Calculated properties

Calculations on the band of the O-H stretch of weakly hydrogen-bonded OH bonded to two Al (2 modes per cell) at the reacting site before the step O-H* + (O)2MoF4* → (O)3MoF3* + HF (earlier: MoF6 binds at O-H and loses F as HF, then the grafted group loses F as HF to another O-H) on surface-hydroxylated α-Al2O3(0001) with bridge-bonded OH at an areal density of 15.3 nm⁻² (cell covering 1.4 square nanometres) with GGA-PBEsol (remark: not checked against measurements; rough, from few k-points) yield an infrared intensity per cell, sum of the two in-plane polarizations of 28 km/mol.
With LAK ΔSCF on r2SCAN geometries, we obtain for an O atom (neighbours Ga at 1.85 Å (which has 4 O), Zn at 2.02 Å (4 O), Zn at 2.07 Å (4 O), Zn at 2.15 Å (5 O)) in non-crystalline Ga-Zn oxide of metal composition Ga:Zn = 1:2 (defect-free quenched configuration #3) (remark: not checked against measurements; a learned potential made the glass) a core-electron binding energy shift ΔCEBE of O 1s from the O mean in the defect-free film of 0.10 eV.
Calculations on the V_{O}–V_{O} complex in hafnium zirconate in No. 7 (on the O site with 2 Hf + 1 Zr neighbours at a mean 2.11 Å and the O site with 2 Hf + 2 Zr neighbours at a mean 2.19 Å, net spin 1 μB at charge +3 and 0 μB at charge +2, metastable configuration at charge +3) with DD-r2SCAN (remark: one charge is never the lowest (negative U); the pair isn't bound at some charges; such values missed their lab check) yield a FWHM at 0 K of the luminescence from electron capture by a centre of charge +3 of 0.48 eV.
With LAK on r2SCAN geometries, we obtain for a Zn atom (bonded to 4 O; 3.46 Å from the defect) at an O vacancy (charge +2; the missing O was bonded to 1 In, 2 Ga and 1 Zn; nearest metals In at 2.2 Å, Ga at 2.3 Å, Ga at 2.3 Å, Zn at 2.4 Å and Ga at 3.2 Å) in amorphous In-Ga-Zn-O (In:Ga:Zn = 1:2:1) (remark: such values missed their lab check; a learned potential made the glass; includes a lasting rearrangement of the glass) a ⁶⁷Zn quadrupolar coupling constant C_Q of 25.3 MHz.
With r2SCAN ΔSCF on r2SCAN+rVV10 geometries, we obtain for an Al atom (bonded to 3 C, and to O of the surface) of intact adsorbed AlEt3 on dehydrated a-SiO2 surface carrying free OH groups (1.4 per nm²) alongside strained, exposed Si atoms (adsorption density 0.69 nm⁻²) (remark: not checked against measurements; one small patch, and a learned potential made the glass; the surface is metastable, as it has a lower form; at best metastable, as a reacted form is lower) an Al 2p3/2 BE shift vs. Al bonded to 3 C in AlEt3(g) of -1.26 eV, an initial-state part of the Al 2p3/2 shift (relative to Al bonded to 3 C in gaseous AlEt3) of -0.51 eV and a final-state (screening) part of the Al 2p3/2 shift (relative to Al bonded to 3 C in gaseous AlEt3) of -0.75 eV.
Calculations on CaCu9Cd2 in No. 127 (r2SCAN lattice parameters and atomic positions) with LAK yield a ρ₀λ product along a (constant mean free path approximation) of 10.6 ×10⁻¹⁶ Ω m², a ρ₀λ product along c (constant mean free path approximation) of 13.1 ×10⁻¹⁶ Ω m² and a ρ0λ from the directionally averaged conductivity in the constant-mean-free-path approximation of 11.3 ×10⁻¹⁶ Ω m².
With r2SCAN on r2SCAN+rVV10 geometries, we obtain for a Ge atom (in GeH3; bonded to 3 H, and to N of the surface) of reacted GeH4 (split into GeH3 (on N) and H (on Al)) on clean AlN(10-10) surface (adsorption density 1.08 nm⁻²) (remark: other products may be lower) an atoms-in-molecules (AIM) charge on Ge in the ground state of 1.51 e, a Bader charge on core-ionised Ge, counting the hole's positive charge of 1.54 e and an increase in the adsorbate's Bader electron population with the core hole (an overestimate of the charge transfer) of 0.41.
Calculations on the gas-phase dissociative electron attachment e⁻ + AlMe2(OSiMe3) → AlMe2 + OSiMe3⁻ with CCSD(T)//ωB97X-D3(BJ) (remark: not checked against measurements) yield a thermochemical threshold at 0 K of 2.95 eV.
Calculations on an O atom (bonded to 3 In at 2.03 to 2.14 Å) in non-crystalline In-Ga oxide of metal composition In:Ga = 1:2 (defect-free quenched configuration #7) with r²SCAN (remark: such values missed their lab check; a learned potential made the glass) yield an electric quadrupole coupling constant C_Q of the O-17 nucleus of 4.60 MHz and an electric-field-gradient (EFG) asymmetry η of 0.77.
Calculations on V_{Zn} in zinc telluride in No. 216 (total spin moment of 1 μB in the -1 charge state and 0 μB in the -2 charge state) with HSE (remark: such energies were too low in their lab check) yield a vertical luminescence energy for conduction-band electron capture, initial defect charge -1 of 1.63 eV and a vertical valence-band-to-defect transition energy, initial charge -1 of 0.61 eV.
With HSE06 on r2SCAN geometries, we obtain for one impact of a neutral 50 eV Xe atom on Cl/Si(100)-(2×1) (two Cl per dimer, one on each atom) (0° incidence, line of flight 1.91 Å from Si located 1.2 Å under the top and 0.14 Å from Si located 2.5 Å under the top, surface temperature 0 K, at the frame of greatest force on the projectile) (remark: not checked against measurements; one trajectory, not a mean) a system potential energy measured from that of the unperturbed target and the free projectile of 15.99 eV.
Calculations on the reaction SiH3(NiPr2) → SiH3* + NiPr2* (dissociative adsorption) on adsorbate-free W(110) (cell cross-section 1.13 nm² parallel to the surface) with transition-state theory on RPBE//r2SCAN+rVV10 (remark: r2SCAN+rVV10 missed its lab check on barriers) yield a log10 of the rate coefficient in s⁻¹ for crossing the barrier out of the adsorbed state at 100 °C of -4.9, a log10 of the rate coefficient in s⁻¹ for crossing the barrier out of the adsorbed state at 200 °C of -1.1, a log10 of the rate coefficient in s⁻¹ for crossing the barrier out of the adsorbed state at 300 °C of 1.3 and a log10 of the rate coefficient in s⁻¹ for crossing the barrier out of the adsorbed state at 400 °C of 3.1.
With LAK on r2SCAN geometries, we obtain for a Zn atom (neighbours O at 1.92, 2.07, 2.08 and 2.11 Å; nearest metal Zn at 2.86 Å; 4.23 Å from the defect) at an O vacancy holding one H (charge 0; as H on metal; the missing O was bonded to 2 Ga and 1 Zn; nearest metals Zn at 1.7 Å, Ga at 2.1 Å, Ga at 2.5 Å, Ga at 3.0 Å and Ga at 3.2 Å) in non-crystalline Ga-Zn oxide of metal composition Ga:Zn = 2:1 (remark: a learned potential made the glass; it may ionize in a larger cell; this form is never the stable one in HSE06) a site-projected s spin magnetisation (PAW sphere) of 0.001 electrons, a p-orbital spin population in the atom's PAW sphere of 0.000 electrons and a spin-up minus spin-down d occupation in the atom's PAW sphere of 0.000 electrons.
With LAK with a full core hole on r2SCAN geometries, we obtain for a hydroxyl's O at interstitial H (charge +1) in amorphous InGaZnO4 (cooled at 3 K/ps) (remark: such values missed their lab check; a learned potential made the glass; some sites include a lasting rearrangement of the glass) an O K-edge absorption centroid shift relative to the same atom without the defect, averaged over the 4 sites coordinated by 1 In and 1 Ga of 1.31 eV, a mean O K-edge center-of-mass shift with respect to the defect-free structure at the same site, 3 sites bonded to 1 In, 1 Ga and 1 Zn of 0.83 eV, an O K-edge absorption centroid shift relative to the same atom without the defect, averaged over the 3 sites coordinated by 1 In and 1 Zn of 0.79 eV and an O K-edge absorption centroid shift relative to the same atom without the defect, averaged over the 4 sites coordinated by 1 In and 2 Zn of 0.91 eV.
With LDA, we obtain for polar orthorhombic (Pca21) Hf0.5Zr0.5O2 with Be on 3.12% of the cation sites and compensating vacancies on 1.56% of the O sites (coherent with the (111) plane of the polar phase at 0% biaxial strain, in its own most stable orientation, one SQS supercell (Zr16Hf15BeO63)) (remark: not checked against measurements) a total energy relative to the ferroelectric orthorhombic (Pca2_1) film of 0.0 meV per formula unit.
Calculations on monolayer Ga2SeTe2 in the α-In2Se3 structure with atomic sequence Se–Ga–Te–Ga–Te from bottom to top (the polar form is the one with its fourfold metal below, lowest form kept from a search in a 2×2 cell, on the polar form's lattice, space group P1) with r2SCAN+rVV10 (remark: not checked against measurements; rough, as the gap is nearly or fully closed; the polar form is unstable; only roughly relaxed, and may have returned to the polar or another known form) yield a magnitude of the dipole potential step across it of 0.18 V and a thickness d (outermost atomic plane to outermost atomic plane) of 8.40 Å.
With HSE06 on r2SCAN geometries, we obtain for an H atom (neighbours Ga at 1.56 Å (which has 3 O), Zn at 1.98 Å (4 O); nearest O at 2.17 and 2.59 Å) at an O vacancy holding one H (charge 0; as H on metal; the missing O was bonded to 1 In, 2 Ga and 1 Zn; nearest metals Zn at 1.7 Å, Ga at 1.9 Å, Ga at 2.3 Å, In at 2.7 Å and Ga at 3.2 Å) in amorphous In-Ga-Zn-O (In:Ga:Zn = 1:3:6) (remark: a learned potential made the glass; it may ionize in a larger cell; this form is never the stable one in HSE06) a site-projected s spin magnetisation (PAW sphere) of 0.002 electrons.
With r2SCAN+rVV10, we obtain for the reaction B(CH3)3(g) → B(CH3)2* + CH3* (dissociative adsorption) at the two atoms of one dimer (bare Si and bare Si) on 3C-SiC(001)-2×1 with H on all other surface sites (cell cross-section 1.52 nm² parallel to the surface) a transition-state interatomic distance of the B–Si bond made in the reaction of 2.89 Å, a transition-state interatomic distance of the C–Si bond made in the reaction of 2.54 Å, a TS bond length of the B–C bond that is cleaved of 1.61 Å and a νi(TS), lower bound of 50 cm⁻¹.
With HSE, we obtain for Zn_{Hf} in zircon-type hafnium(IV) silicate (total spin moment of 1 μB in the +1 charge state and 0 μB in the 0 charge state) (remark: the same atoms are lower as another defect) a (+1/0) defect level above the top of the valence band of 0.49 eV and a (+1/0) defect level below the bottom of the conduction band of 6.75 eV.
Calculations on interstitial In near the interface of a-SiO2 on a-InGaZnO4 (interface model 2) (on the a-SiO2 side, 0.6 Å from interface 1, bonds to O: 6 at charge +3, 6 at charge +1) with HSE (remark: one site in one model; includes a wider rearrangement of the stack; not converged with the cell's size; this method missed its lab check) yield an effective U for charge state +2 of -1.31 eV.
With r2SCAN+rVV10, we obtain for AlN:Ca,Si (16.7 and 16.7 cat%, respectively), layered hexagonal structure with the layers fixed flat (in-plane cell vectors of the wurtzite phase's (0001) plane scaled by +1% biaxial strain, one special quasi-random Al32Ca8Si8N48 cell) a mean Al charge state from Bader partitioning, positive for electron loss of 2.51 e, a mean Ca charge state from Bader partitioning, positive for electron loss of 1.38 e, a mean Si charge state from Bader partitioning, positive for electron loss of 3.11 e and a mean N charge state from Bader partitioning, positive for electron loss of -2.42 e.
With LDA on r2SCAN+rVV10 geometries, we obtain for a Pca2_1 HfO2 (101) slab in vacuum (8 cation layers) (polar c axis, coverage of 5 H2O per 36 Å² on each face) (remark: not checked against measurements; some molecules are loosely bound and turn easily; sensitive to the arrangement of H) a vacuum level offset ΔE_vac (positive polar face minus negative polar face) of -3.89 eV.
Calculations on the transition state of the gas-phase protolysis Pt(CH3)3Cp + N2H4 → Pt(NH2NH)(CH3)2Cp + CH4 (singlet path) with ωB97X-D3(BJ) yield a length of the developing hydrogen–carbon bond of 1.40 Å and a MBO of the forming H–C bond of 0.49.
Calculations on the product complex of the gas-phase abstraction Cu(P(CH3)3)Cp + O → Cu(P(CH2)(CH3)2)Cp + OH (triplet state) with r2SCAN-D4//ωB97X-D3(BJ) (remark: not checked against measurements) yield a 298 K enthalpy referenced to the isolated reactants of -211.0 kJ/mol.
With HSE06 on r2SCAN+rVV10 geometries, we obtain for Be-Si co-doped wurtzite GaN with 8.33% Be and 8.33% Si on the cation sites (σ = 0, Ga40Be4Si4N48 SQS (one configuration), homogeneous P reversal, wurtzite → h-BN-like → inverted wurtzite) a calculated electronic band gap (at the transition state) of 2.9 eV.
Calculations on the reaction Cu(hfac)2(g) + Al(CH3CH(CH2)CH3)3(g) → CuAl(s) + 2 Hhfac(g) + 1/2 CH3CH(CH3)CH3(g) + 5/2 CH3C(CH2)CH3(g) (Hhfac: hexafluoroacetylacetone (enol), hfac: hexafluoroacetylacetonate) with optB88-vdW//rev-vdW-DF2 (remark: this method missed its lab check, putting depositions too far uphill) yield a reaction energy (electronic) of 0.24 eV, a reaction free energy at 200 °C with each gas at 1 bar of -2.31 eV, a reaction free energy at 300 °C with each gas at 1 bar of -2.81 eV and a reaction free energy at 400 °C with each gas at 1 bar of -3.29 eV.
With PBEsol on r2SCAN geometries, we obtain for Ir_{C} in Ta2AlC in No. 194 (remark: not checked against measurements) a heat of solution of iridium (references: bulk Ir, diamond-phase carbon) of 6.91 eV.
Calculations on interstitial O2 in a-InGaZnO with In:Ga:Zn = 3:1:1 (average over sites adjacent to voids) with HSE (remark: a learned potential made the glass; not checked against measurements, and a related check on crystals missed) yield a (−1/−2) defect level below the bottom of the conduction band of 0.10 eV.
With transition-state theory with Eckart tunneling on r2SCAN-D4//ωB97X-D3(BJ), we obtain for the gas-phase protolysis In(CH3)2(NH2) + NH3 → In(CH3)(NH2)2 + CH4 (remark: the same calculation in ωB97M-V missed its lab check on rates) a log10 k_HPL at 100 °C (k in cm³/molecule/s) of -23.5, a log10 k_HPL at 200 °C (k in cm³/molecule/s) of -21.6, a log10 k_HPL at 300 °C (k in cm³/molecule/s) of -20.2 and a log10 k_HPL at 400 °C (k in cm³/molecule/s) of -19.1.
Calculations on the product complex of the gas-phase ligand exchange Mo((CH3)3CN)2(N(CH3)2)2 + AlH3 → MoH((CH3)3CN)2(N(CH3)2) + AlH2(N(CH3)2) (spin-zero state) with ωB97X-D3(BJ) yield an aluminum–nitrogen distance for the bond that the reaction forms of 1.92 Å and an aluminum-nitrogen bond order from Mayer analysis for the bond that the reaction forms of 0.67.
With GGA-PBEsol, we obtain for Br atom adsorption on the (100) surface of copper in No. 225 (unreconstructed vicinal (9 -1 1) face with terraces 11.4 Å across, ledges along [011] decorated with one Br per 7.6 Å, each binding to 1 Cu of the edge row) (remark: not checked against measurements; on a coarse k-mesh; may be a saddle) a site energy referenced to the most favourable position at the step of 0.51 eV.
Calculations on gaseous AlMe2(NMe2) (name: (dimethylamido)dimethylaluminium) with binary-encounter-Bethe (BEB) theory on G0W0 levels//ωB97X-D3(BJ) (remark: this method missed its lab check) yield a total electron ionization (EI) cross-section maximum of 18.5 Å².